Calculated properties

Task: estimate the rev-vdW-DF2 result for TiTeSe2 [No. 6] ([100] axis strained uniaxially by +3.6%) (remark: doubtful: the average over energy may be far from the value at the Fermi level itself, and can even change the other way).
Answer: density of states within about 0.2 eV of the Fermi level 0.229 states/eV per atom

Task: estimate the HSE12s+SOC result for scandium disilicide [No. 63].
Answer: computed band gap 0.00 eV

Task: estimate the PBEsol result for LaMnSbO6 [P312] (at 6 GPa).
Answer: lattice constant a 5.080 Å, lattice constant c 5.070 Å, density 6.032 g/cm³, mean distance to the nearest neighbour 1.953 Å, shortest distance from Mn to its first shell of neighbours 1.886 Å and longest distance from Mn to its first shell of neighbours 1.886 Å

Task: estimate the HSE06 result for AgLi2NaI4 [No. 39].
Answer: density 3.721 g/cm³, mean distance to the nearest neighbour 2.821 Å, lattice constant a 9.417 Å, lattice constant b 9.461 Å and lattice constant c 13.07 Å

Task: estimate the GW (G0W0 from PBE) result for hexagonal close-packed elemental ruthenium (remark: doubtful).
Answer: mean Fermi velocity 6.767 10⁵ m/s

Q: What does DD-r2SCANH give for InAl5P2As4 [No. 156] ([1-100] axis strained uniaxially by +1%)?
A: The computed smallest direct gap is 2.211 eV.

Q: What does PBEsol+SOC give for SnNiAu2 [No. 160] (strained +5.4% in shear between [1-100] and [0001])?
A: The density of states within about 0.2 eV of the Fermi level is 0.563 states/eV per atom and the mean Fermi velocity is 5.952 10⁵ m/s.

Q: What does sX-LDA give for fcc argon [No. 225]?
A: The computed smallest direct gap is 9.721 eV.
In experiments on Ar (Fm-3m), the band gap is 14.16 eV (solid).